First-principles data

## h-BN [P63/mmc], Na on B's site
r2SCAN+rVV10 results
shortest Na–N bond length, q = -1: 2.24 Å
off-centre displacement of the Na atom at charge -1: 1.23 Å
shortest Na–N bond length, q = -2: 2.16 Å
off-centre displacement of the Na atom at charge -2: 1.02 Å

## Al₇BN₈ [Cm, No. 8], Naᵢ center, an ordered alloy
r2SCAN results
remark: this charge state isn't settled
shortest Na–N bond length, q = -1: 2.04 Å